DFT results

* Pb3GeS4 [Pm-3m, no. 221]: HSE06 calculated least direct gap 0.34 eV
* Rb2NaBiF6 [P2_1/c, no. 14]: HSE06 calculated least direct gap 6.51 eV
* Sr2AtIF2 [P4mm, no. 99]: HSE06 calculated least direct gap 4.68 eV
* InAlAs2 [R3m, no. 160]: HSE06 calculated least direct gap 1.39 eV
* In2WN4 [Fd-3m, no. 227]: r2SCAN calculated least direct gap 2.44 eV
* PtBr2 [Pnnm, no. 58]: r2SCAN calculated least direct gap 1.55 eV
* Na6MgCH4I8 [Imm2, no. 44]: HSE06 calculated least direct gap 3.49 eV
* MgSnSb2Br4 [P3m1, no. 156]: HSE06+D3 calculated least direct gap 1.49 eV, density 4.85 g/cm³, energy above competing phases 97 meV/atom
* SnP2N4 [Cm, no. 8]: r2SCAN+rVV10 calculated least direct gap 3.28 eV
* MgAlSiN3 [Cc]: HSE06 calculated least direct gap 5.80 eV
* K2HfAs6O12 [P2_1/c, no. 14]: HSE06 calculated least direct gap 4.52 eV, calculated band gap with spin-orbit coupling 4.49 eV
* Ge2Sb2Te5 [P3m1, no. 156]: HSE06 calculated least direct gap 0.36 eV [lab value: Ge2Sb2Te5 (hexagonal, P-3m1): optical gap 0.5 eV]
* CsLi2TlCl4 [P-4m2]: HSE06 calculated least direct gap 5.02 eV
* LiPb3InSe5 [Cm]: HSE06 calculated least direct gap 1.41 eV
* TlInSe2 [R-3m]: HSE06 calculated least direct gap 1.07 eV [lab value: TlInSe2 (TlSe type, I4/mcm): smallest direct gap 1.36 eV (single crystal, forbidden direct transition, extrapolated to zero pressure, optical absorption)]
* K2ScReO6 [R-3m, no. 166]: r2SCAN calculated least direct gap 1.71 eV